DFT results

RPBE gives the (0001) surface of In4Hf9N6 (space group P-3m1) an adsorption energy of O by RPBE of 0.45 eV, an adsorption energy of OH by RPBE of 0.16 eV and an adsorption energy of O less that of OH by RPBE of 0.29 eV.
DFT-r2SCAN predicts that the (0001) surface of V5Ge3 (space group P63/mcm) has a work function of 3.67 eV.
DFT-r2SCAN predicts that SnZr2(013) (space group Pnma) has a work function of 3.83 eV.
DFT-HSE06 gives ZnRb2SiO4 (space group I-4) a computed least direct gap of 5.63 eV and a computed band gap with spin-orbit coupling of 5.49 eV.
HSE06+D3 predicts that P2O3 (space group P21) has a formation energy of -1.70 eV per atom. Experiment gives P4O6 (P21/m) a formation enthalpy of -1640.1 kJ/mol (298 K).
DFT-r2SCAN gives Sr3Pd2 (space group P63/mmc) a net magnetic moment of 0.00 μB per atom.
HSEsol predicts that Ge3Te2O12 (space group P21/c) has a computed band gap of 4.22 eV.
r2SCAN+rVV10 gives In32GeBi30Te (space group P-43m) a computed band gap of 0.00 eV.
DFT-r2SCAN gives a neutral Ru vacancy in Sr5Ru3H16 (space group R3m) (Ru-rich) a formation energy of 0.19 eV.
DFT-r2SCAN predicts that BaAl3 (space group Cmcm) has a volume of 26.3 Å³ per atom.
DFT-r2SCAN predicts that Ta4CN3 (space group P-6m2) has a volume of 10.9 Å³ per atom.
DFT (LDA) gives Ag35La (space group P-6m2) a density of 10.95 g/cm³, an energy above competing phases of 39 meV/atom and a states at Fermi level of 0.30 per eV per atom.
r2SCAN+rVV10 predicts that MoSn3Te3O2F16 (space group C2) has a formation energy of -2.30 eV per atom.
r2SCAN+rVV10 predicts that Bi2O3(SeO4) (space group P21/c) has a density of 7.57 g/cm³, an energy above competing phases of 167 meV/atom and a cohesive energy of 3.66 eV/atom.
DFT-HSE06 predicts that Al2HgS4 (space group I-42m) has a computed least direct gap of 3.13 eV.
r2SCAN+rVV10 gives rock-salt YS a net magnetic moment of 0.00 μB per atom.
r2SCANh gives Ca23ZnSb8B8O24 (space group P3) a net magnetic moment of 0.00 μB per atom.
r2SCAN+rVV10 predicts that In2MgSeS3 (space group C2/m) has a shear modulus of 27 GPa and a Young's modulus of 72 GPa.
DFT-r2SCAN predicts that TcTi8Ca7O24 (space group Pmm2) has a net magnetic moment of 0.07 μB per atom.
DFT-r2SCAN gives Sn2InCuPt2Zr3(001) (space group Imm2) (remark: may be polar) a surface energy of 1.84 J/m².
DFT-r2SCAN gives HgZr5C4 (space group R-3m) (NM calculation) a computed band gap of 0.00 eV.
DFT-r2SCAN gives ordered CdTe0.75Se0.25(103) (space group I-42m) a surface energy of 0.41 J/m².
HSE06+MBD-FI (on r2SCAN+rVV10's structures) gives SnTe (space group Pnma) (scheme: MBD-FI, parts: layers) an exfoliation energy in HSE06+MBD-FI of 30.5 meV/Å².
r2SCAN+D3 predicts that pyrite-type RhSe2 has a computed band gap of 0.00 eV. Measurements on RhSe2 (phase not stated) find an optical gap of 0.6 eV (298 K).